1. monoclinic Bi2Sr4O (P21/m), p-type carriers: HSE06 with spin–orbit coupling Seebeck coefficient at 900 K (doping 1e+18 per cm³) -86 μV/K, Seebeck coefficient at 900 K (doping 1e+19 per cm³) 67 μV/K, Seebeck coefficient at 900 K (doping 1e+20 per cm³) 190 μV/K, Seebeck coefficient at 900 K (doping 1e+21 per cm³) 66 μV/K